Relaxed structures from a DFT study of the etch step (*Si)3Si• + C2F6(g) → (*Si)3SiF + CF3(CF2)(g) (the dangling bond taking F from C2F6) on Si(111), with one H on each top Si atom

They can include metastable forms, forms that only their symmetry keeps from distorting, and reference structures, such as a clean host or a free molecule. Many lattices were held, and may come from another functional. Learned potentials proposed many of the starting structures, and made any amorphous part.

A slab (2 C, 6 F, 17 H and 54 Si atoms, net moment 1 μB), relaxed in r2SCAN+rVV10 with the first 27 atoms held:
79
Lattice="11.531 0 0 -5.7655 9.9861 0 0 0 27.5" pbc="T T F"
H 1.922 1.11 6
H 5.765 1.11 6
H 9.609 1.11 6
H 0 4.438 6
H 3.844 4.438 6
H 7.687 4.438 6
H -1.922 7.767 6
H 1.922 7.767 6
H 5.766 7.767 6
Si 1.922 1.11 7.496
Si 5.765 1.11 7.496
Si 9.609 1.11 7.496
Si 0 4.438 7.496
Si 3.844 4.438 7.496
Si 7.687 4.438 7.496
Si -1.922 7.767 7.496
Si 1.922 7.767 7.496
Si 5.766 7.767 7.496
Si 0 0 8.28
Si 3.844 0 8.28
Si 7.687 0 8.28
Si -1.922 3.329 8.28
Si 1.922 3.329 8.28
Si 5.766 3.329 8.28
Si -3.844 6.657 8.28
Si 0 6.657 8.28
Si 3.844 6.657 8.28
Si 1.923 3.328 10.631
Si 5.763 3.328 10.632
Si 9.608 3.328 10.628
Si -3.844 6.656 10.624
Si -0.004 6.658 10.624
Si 3.842 6.654 10.631
Si -1.923 9.982 10.625
Si 1.921 9.984 10.627
Si 5.765 9.985 10.627
Si 0 2.218 11.413
Si 3.843 2.212 11.414
Si 7.686 2.216 11.41
Si -1.923 5.547 11.41
Si 1.917 5.548 11.413
Si 5.767 5.548 11.415
Si -3.844 8.874 11.411
Si -0.001 8.876 11.412
Si 3.844 8.874 11.413
Si 0 2.217 13.763
Si 3.844 2.21 13.77
Si 7.688 2.214 13.758
Si -1.923 5.546 13.759
Si 1.916 5.548 13.769
Si 5.77 5.548 13.771
Si -3.844 8.873 13.761
Si -0.001 8.873 13.762
Si 3.845 8.872 13.764
Si 1.919 1.103 14.527
Si 5.769 1.104 14.526
Si 9.61 1.106 14.522
Si -0.005 4.436 14.527
Si 3.844 4.435 14.453
Si 7.691 4.432 14.519
Si -1.923 7.764 14.524
Si 1.922 7.767 14.527
Si 5.768 7.765 14.53
H 1.914 1.096 16.022
H 5.772 1.106 16.022
H 9.608 1.108 16.017
H -0.017 4.436 16.022
H 7.696 4.421 16.011
H -1.924 7.763 16.019
H 1.921 7.772 16.022
H 5.769 7.769 16.026
F 5.484 5.215 17.807
F -3.492 6.184 18.203
F 7.814 4.093 18.755
C 5.937 5.498 19.03
C 7.475 5.343 19.072
F 5.602 6.751 19.34
F 5.375 4.667 19.907
F 7.924 5.617 20.297

A slab (2 C, 6 F, 17 H and 54 Si atoms, net moment 1 μB), relaxed in r2SCAN+rVV10 with the first 27 atoms held:
79
Lattice="11.531 0 0 -5.7655 9.9861 0 0 0 27.5" pbc="T T F"
H 1.922 1.11 6
H 5.765 1.11 6
H 9.609 1.11 6
H 0 4.438 6
H 3.844 4.438 6
H 7.687 4.438 6
H -1.922 7.767 6
H 1.922 7.767 6
H 5.766 7.767 6
Si 1.922 1.11 7.496
Si 5.765 1.11 7.496
Si 9.609 1.11 7.496
Si 0 4.438 7.496
Si 3.844 4.438 7.496
Si 7.687 4.438 7.496
Si -1.922 7.767 7.496
Si 1.922 7.767 7.496
Si 5.766 7.767 7.496
Si 0 0 8.28
Si 3.844 0 8.28
Si 7.687 0 8.28
Si -1.922 3.329 8.28
Si 1.922 3.329 8.28
Si 5.766 3.329 8.28
Si -3.844 6.657 8.28
Si 0 6.657 8.28
Si 3.844 6.657 8.28
Si 0.001 0 10.627
Si 3.844 -0.001 10.628
Si 7.687 0 10.628
Si -1.922 3.328 10.628
Si 1.921 3.328 10.628
Si 5.767 3.327 10.628
Si -3.842 6.658 10.628
Si -0.001 6.659 10.627
Si 3.843 6.659 10.627
Si 0 2.218 11.414
Si 3.845 2.22 11.411
Si 7.689 2.218 11.417
Si -1.92 5.547 11.412
Si 1.923 5.547 11.408
Si 5.764 5.547 11.407
Si -3.843 8.877 11.415
Si 0.001 8.877 11.415
Si 3.845 8.877 11.414
Si 0.001 2.217 13.764
Si 3.845 2.209 13.764
Si 7.689 2.217 13.767
Si -1.919 5.548 13.76
Si 1.914 5.552 13.759
Si 5.772 5.552 13.758
Si -3.842 8.876 13.766
Si 0.001 8.876 13.765
Si 3.844 8.877 13.764
Si 1.921 1.108 14.53
Si 5.77 1.106 14.531
Si 9.611 1.108 14.529
Si -0.001 4.435 14.527
Si 3.843 4.439 14.492
Si 7.692 4.438 14.517
Si -1.92 7.765 14.526
Si 1.924 7.769 14.528
Si 5.766 7.769 14.527
H 1.924 1.107 16.024
H 5.769 1.099 16.024
H 9.613 1.107 16.023
H -0.003 4.438 16.021
H 7.696 4.453 16.009
H -1.92 7.762 16.021
H 1.923 7.766 16.022
H 5.768 7.763 16.021
F 3.837 4.448 16.116
F 7.649 2.433 18.084
F 4.9 2.722 18.222
C 5.725 3.754 18.203
F 7.883 4.516 18.677
F 5.175 4.842 18.708
C 7.095 3.442 18.765
F 7.028 3.079 20.06

A slab (2 C, 6 F, 17 H and 54 Si atoms, net moment 1 μB), relaxed in r2SCAN+rVV10 with the first 27 atoms held:
79
Lattice="11.531 0 0 -5.7655 9.9861 0 0 0 27.5" pbc="T T F"
H 1.922 1.11 6
H 5.765 1.11 6
H 9.609 1.11 6
H 0 4.438 6
H 3.844 4.438 6
H 7.687 4.438 6
H -1.922 7.767 6
H 1.922 7.767 6
H 5.766 7.767 6
Si 1.922 1.11 7.496
Si 5.765 1.11 7.496
Si 9.609 1.11 7.496
Si 0 4.438 7.496
Si 3.844 4.438 7.496
Si 7.687 4.438 7.496
Si -1.922 7.767 7.496
Si 1.922 7.767 7.496
Si 5.766 7.767 7.496
Si 0 0 8.28
Si 3.844 0 8.28
Si 7.687 0 8.28
Si -1.922 3.329 8.28
Si 1.922 3.329 8.28
Si 5.766 3.329 8.28
Si -3.844 6.657 8.28
Si 0 6.657 8.28
Si 3.844 6.657 8.28
Si 0.001 0 10.627
Si 7.688 0 10.628
Si -1.921 3.327 10.628
Si 1.923 3.328 10.632
Si 5.765 3.329 10.631
Si -3.84 6.657 10.623
Si -0.001 6.658 10.625
Si 3.844 6.656 10.63
Si -1.921 9.983 10.625
Si 0.001 2.218 11.418
Si 3.845 2.214 11.413
Si 7.688 2.218 11.414
Si -1.921 5.547 11.409
Si 1.92 5.548 11.413
Si 5.771 5.549 11.411
Si -3.842 8.874 11.406
Si 0.002 8.876 11.412
Si 3.845 8.876 11.412
Si 0.001 2.216 13.771
Si 3.846 2.212 13.77
Si 7.689 2.218 13.764
Si -1.919 5.546 13.758
Si 1.92 5.549 13.77
Si 5.777 5.552 13.767
Si -3.84 8.873 13.753
Si 0.003 8.875 13.762
Si 3.846 8.875 13.762
Si 3.851 4.439 14.45
Si 1.924 1.1 14.522
Si 5.77 1.106 14.529
Si 9.609 1.106 14.526
Si -0.001 4.437 14.527
Si 7.695 4.436 14.526
Si -1.919 7.765 14.52
Si 1.925 7.768 14.528
Si 5.77 7.771 14.525
H 1.929 1.068 16.014
H 5.771 1.102 16.024
H 9.599 1.1 16.021
H 7.701 4.438 16.022
H -0.015 4.453 16.02
H -1.924 7.766 16.016
H 1.923 7.771 16.023
H 5.777 7.778 16.02
F 2.377 3.52 17.518
F 0.03 2.115 17.823
F 2.629 1.682 18.65
C 2.091 2.901 18.666
C 0.558 2.799 18.839
F 0.024 4.02 18.866
F 2.614 3.597 19.675
F 0.273 2.173 19.98

A slab (2 C, 6 F, 17 H and 54 Si atoms, net moment 1 μB), relaxed in r2SCAN+rVV10 with the first 27 atoms held:
79
Lattice="11.531 0 0 -5.7655 9.9861 0 0 0 27.5" pbc="T T F"
H 1.922 1.11 6
H 5.765 1.11 6
H 9.609 1.11 6
H 0 4.438 6
H 3.844 4.438 6
H 7.687 4.438 6
H -1.922 7.767 6
H 1.922 7.767 6
H 5.766 7.767 6
Si 1.922 1.11 7.496
Si 5.765 1.11 7.496
Si 9.609 1.11 7.496
Si 0 4.438 7.496
Si 3.844 4.438 7.496
Si 7.687 4.438 7.496
Si -1.922 7.767 7.496
Si 1.922 7.767 7.496
Si 5.766 7.767 7.496
Si 0 0 8.28
Si 3.844 0 8.28
Si 7.687 0 8.28
Si -1.922 3.329 8.28
Si 1.922 3.329 8.28
Si 5.766 3.329 8.28
Si -3.844 6.657 8.28
Si 0 6.657 8.28
Si 3.844 6.657 8.28
Si 0.001 0 10.627
Si 7.688 0.001 10.628
Si -1.922 3.328 10.627
Si 1.924 3.329 10.632
Si 5.764 3.329 10.633
Si -3.841 6.658 10.625
Si -0.001 6.658 10.622
Si 3.845 6.656 10.631
Si -1.922 9.984 10.625
Si 0.001 2.219 11.412
Si 3.844 2.214 11.42
Si 7.688 2.22 11.414
Si -1.92 5.548 11.407
Si 1.919 5.55 11.41
Si 5.77 5.549 11.416
Si -3.842 8.875 11.409
Si 0.001 8.876 11.406
Si 3.845 8.877 11.413
Si 0.001 2.218 13.761
Si 3.844 2.213 13.779
Si 7.69 2.22 13.764
Si -1.918 5.548 13.755
Si 1.915 5.552 13.765
Si 5.774 5.55 13.774
Si -3.841 8.874 13.758
Si 0.002 8.875 13.754
Si 3.846 8.876 13.764
Si 3.842 4.442 14.449
Si 1.918 1.103 14.526
Si 5.773 1.103 14.523
Si 9.611 1.109 14.525
Si -0.001 4.435 14.524
Si 7.698 4.438 14.526
Si -1.918 7.766 14.519
Si 1.922 7.77 14.525
Si 5.769 7.77 14.528
H 1.898 1.087 16.02
H 5.79 1.073 16.015
H 9.609 1.11 16.021
H -0.006 4.437 16.019
H 7.725 4.446 16.019
H -1.917 7.766 16.014
H 1.916 7.775 16.02
H 5.773 7.778 16.023
F 3.76 2.417 17.537
F 5.587 3.598 17.519
C 4.626 3.093 18.295
F 5.918 1.168 18.741
F 3.985 4.091 18.901
C 5.247 2.147 19.348
F 4.284 1.614 20.1
F 6.085 2.829 20.129
